{"formula": "SiH4 on Ge(110) terminated by one H atom per surface Ge atom", "case": "adsorbed as the whole molecule, 0.74 per square nanometre", "xc": "HSE06-D3//r²SCAN+rVV10", "remark": "not checked against measurements", "E_ads (negative for stable adsorption) [eV]": -0.22}
{"formula": "SiMe3F adsorbed on α-quartz SiO2(0001) with 9.7 geminal silanols per nm²", "case": "adsorbed as the whole molecule, 0.70 per square nanometre", "xc": "HSE06-D3//r²SCAN+rVV10", "remark": "the same calculation in r2SCAN+rVV10 missed its lab check", "E_ads (negative for stable adsorption) [eV]": -0.45}
{"formula": "Co(iPr-dad)2 adsorbed on Si-terminated CoSi2(111)", "case": "iPr-dad: 1,4-diisopropyl-1,4-diazabutadiene", "xc": "optB88-vdW//rev-vdW-DF2", "remark": "the same calculation in rev-vdW-DF2 missed its lab check", "adsorption energy (negative values indicate binding) [eV]": -1.70, "ΔE_form (ref. Co(s), CH4(g), NH3(g), H2(g)) [eV]": 13.92}
{"formula": "AlMe3 adsorbed on a free monolayer of MoS2, with one top S in 16 missing", "case": "adsorbed as the whole molecule, 0.72 per square nanometre", "xc": "RPBE-D3//r²SCAN+rVV10", "remark": "not checked against measurements; counts from the monomer, though the vapour can be largely dimers", "E_ads (negative for stable adsorption) [eV]": -0.70}
{"formula": "N2O adsorbed on bare wurtzite ZnO(10-10)", "case": "coverage 0.75 per nm², intact", "xc": "RPBE-D3//r²SCAN+rVV10", "E_ads (negative for stable adsorption) [eV]": -0.36}
{"formula": "Me2S adsorbed on hydroxylated α-Al2O3(0001), with 15.3 bridging OH per nm²", "case": "coverage 0.73 per nm², intact", "xc": "rev-vdW-DF2//r²SCAN+rVV10", "remark": "not checked against measurements", "E_ads (negative for stable adsorption) [eV]": -0.48}
{"formula": "CH3CH2I/Ir(111)", "xc": "r²SCAN+rVV10//rev-vdW-DF2", "remark": "the same calculation in rev-vdW-DF2 missed its lab check", "adsorption energy (negative values indicate binding) [eV]": -1.42, "formation energy E_f with respect to gaseous CH4, HI and H2 [eV]": -0.03}
{"formula": "H2S adsorbed on Si(100)-(2×1), with one Cl on each dimer atom", "case": "coverage 0.85 per nm², intact", "xc": "r²SCAN+rVV10", "remark": "not checked against measurements", "E_ads (negative for stable adsorption) [eV]": -0.17}
{"formula": "(benzene)(1,3-cyclohexadiene)ruthenium adsorbed on Ru(0001), with a full layer of H in fcc hollows", "case": "coverage 0.99 per nm², intact", "xc": "rev-vdW-DF2", "remark": "not checked against measurements", "E_ads (negative for stable adsorption) [eV]": -0.60}
{"formula": "Si2H6 on tetragonal WSi2(112) with Si termination", "xc": "rev-vdW-DF2", "remark": "this method missed its lab check", "adsorption energy (negative values indicate binding) [eV]": -0.39, "formation energy w.r.t. SiH4(g) + H2(g) [eV]": -0.28}
{"formula": "CoCp(CO)2 adsorbed on bare bixbyite Y2O3(111)", "case": "adsorbed as the whole molecule, 0.52 per square nanometre", "xc": "RPBE-D3//r²SCAN+rVV10", "remark": "not checked against measurements", "E_ads (negative for stable adsorption) [eV]": -1.36}
{"formula": "SiMeCl3 adsorbed on hydroxylated monoclinic HfO2(-111), with 2.3 terminal OH and 2.3 bridging OH per nm²", "case": "adsorbed as the whole molecule, 0.76 per square nanometre", "xc": "HSE06-D3//r²SCAN+rVV10", "remark": "not checked against measurements; at best metastable, as a reacted form is lower in r2SCAN+rVV10", "E_ads (negative for stable adsorption) [eV]": -1.50}
{"formula": "butane adsorbed on bare Cu(111)", "case": "adsorbed as the whole molecule, 1.14 per square nanometre", "xc": "vdW-DF2", "remark": "the same calculation in r2SCAN+rVV10 missed its lab check", "E_ads (negative for stable adsorption) [eV]": -0.36}
{"formula": "HfCl4 adsorbed on hydroxylated m-ZrO2(001), 7.5 bridging OH nm⁻²", "case": "adsorbed as the whole molecule, 0.93 per square nanometre", "xc": "r²SCAN+rVV10", "remark": "not checked against measurements", "E_ads (negative for stable adsorption) [eV]": -2.75}
{"formula": "RuCp2 adsorbed on a free monolayer of WSe2", "case": "adsorbed as the whole molecule, 0.66 per square nanometre", "xc": "r²SCAN+rVV10", "remark": "not checked against measurements", "E_ads (negative for stable adsorption) [eV]": -0.47}
{"formula": "NiCp2 adsorbed on Ni/Si-terminated NiSi(111) precovered with 1.9 (Cp) per nm²", "case": "periodic surface cell of 1.54 square nanometres", "xc": "r²SCAN+rVV10//rev-vdW-DF2", "remark": "the same calculation in rev-vdW-DF2 missed its lab check on clean surfaces", "adsorption energy (negative values indicate binding) [eV]": -1.29, "change in adsorbate binding energy from the clean surface (positive = weakened, negative = strengthened) [eV]": 0.48}
{"formula": "WOCl4 on clean anatase TiO2(101)", "case": "adsorbed as the whole molecule, 0.86 per square nanometre", "xc": "HSE06-D3//r²SCAN+rVV10", "remark": "not checked against measurements; partly dissociated, with a bond stretched by over 18%; at best metastable, as a reacted form is lower in r2SCAN+rVV10", "E_ads (negative for stable adsorption) [eV]": -2.01}
{"formula": "cyclo[CH(SiI3)CHCHCHCH] ring adsorbed on Si-terminated PtSi(011) (b < a < c setting)", "xc": "r²SCAN+rVV10//rev-vdW-DF2", "remark": "the same calculation in rev-vdW-DF2 missed its lab check", "adsorption energy (negative values indicate binding) [eV]": -2.73, "formation energy with HI(g), SiH4(g), CH4(g) and H2(g) as reference species [eV]": 1.76}
{"formula": "adsorbed O3 on rutile SnO2(110) after fluorination to 4.7 terminal plus 4.7 bridging F per nm²", "case": "adsorbed as the whole molecule, 0.78 per square nanometre", "xc": "rev-vdW-DF2//r²SCAN+rVV10", "remark": "not checked against measurements; depends on the slab's thickness", "E_ads (negative for stable adsorption) [eV]": -0.23}
{"formula": "AlEt3 adsorbed on bare InP(110)", "case": "adsorbed as the whole molecule, 0.68 per square nanometre", "xc": "ωB97M-V//r²SCAN+rVV10", "remark": "the same calculation in r2SCAN+rVV10 missed its lab check; counts from the monomer, though the vapour can be largely dimers", "E_ads (negative for stable adsorption) [eV]": -1.71}
{"formula": "HI/β-Si3N4(0001) with 6.0 NH2 and 6.0 NH per nm²", "case": "adsorbed as the whole molecule, 0.67 per square nanometre", "xc": "rev-vdW-DF2//r²SCAN+rVV10", "remark": "not checked against measurements; at best metastable, as a reacted form is lower in r2SCAN+rVV10", "E_ads (negative for stable adsorption) [eV]": -0.24}
{"formula": "H2(ads) on H-precovered Mo(321) with an H areal density of 13.5 × 10^14 cm⁻²", "case": "periodic surface cell of 1.11 square nanometres", "xc": "rev-vdW-DF2", "remark": "this method missed its lab check on clean surfaces", "adsorption energy (negative values indicate binding) [eV]": -0.21}
{"formula": "acetylacetone (enol) adsorbed on TiN(111), with a full layer of O in the places of the next N, and H on one O in three", "case": "coverage 1.08 per nm², intact", "xc": "rev-vdW-DF2", "remark": "not checked against measurements; an idealized termination", "E_ads (negative for stable adsorption) [eV]": -0.96}
{"formula": "Co(acac)3 adsorbed on Co/Si-terminated CoSi(100)", "case": "acac: acetylacetonate", "xc": "r²SCAN+rVV10//rev-vdW-DF2", "remark": "the same calculation in rev-vdW-DF2 missed its lab check; the slab's lower magnetic state isn't used", "adsorption energy (negative values indicate binding) [eV]": -2.54, "ΔE_form (ref. Co(s), CH4(g), H2O(g), H2(g)) [eV]": 15.14}
{"formula": "Zr(NMe2)4 adsorbed on bare Ta(110)", "case": "coverage 0.81 per nm², intact", "xc": "rev-vdW-DF2", "remark": "the same calculation in r2SCAN+rVV10 missed its lab check", "E_ads (negative for stable adsorption) [eV]": -3.04}
{"formula": "SiH4 adsorbed on fluorinated hexagonal La2O3(0001), with 15.0 F per nm²", "case": "coverage 0.83 per nm², intact", "xc": "RPBE-D3//r²SCAN+rVV10", "remark": "not checked against measurements; one of several forms of this termination; the surface is metastable, as it has a lower form", "E_ads (negative for stable adsorption) [eV]": -0.23}
{"formula": "SiCl4 adsorbate on dimerized Si0.5Ge0.5(100), 2×1 reconstruction, every dimer atom carrying exactly one H", "case": "adsorbed as the whole molecule, 0.82 per square nanometre", "xc": "HSE06-D3//r²SCAN+rVV10", "remark": "not checked against measurements; one random arrangement of the alloy", "E_ads (negative for stable adsorption) [eV]": -0.49}
{"formula": "SF6/AlN(10-10), clean surface", "case": "adsorbed as the whole molecule, 1.08 per square nanometre", "xc": "ωB97M-V//r²SCAN+rVV10", "remark": "not checked against measurements; at best metastable, as a reacted form is lower in r2SCAN+rVV10", "E_ads (negative for stable adsorption) [eV]": -0.41}
{"formula": "BCl3/C54-TiSi2(001), clean surface", "case": "adsorbed as the whole molecule, 0.64 per square nanometre", "xc": "rev-vdW-DF2", "remark": "not checked against measurements; the thin slab distorts; the surface is metastable, as it has a lower form", "E_ads (negative for stable adsorption) [eV]": -2.38}
{"formula": "Hf(OiPr)4 adsorbed on 4H-SiC(0001), with one OH on each top Si atom", "case": "adsorbed as the whole molecule, 0.56 per square nanometre", "xc": "r²SCAN+rVV10", "remark": "not checked against measurements; an idealized termination; counts from the monomer, though the vapour can be largely dimers", "E_ads (negative for stable adsorption) [eV]": -1.36}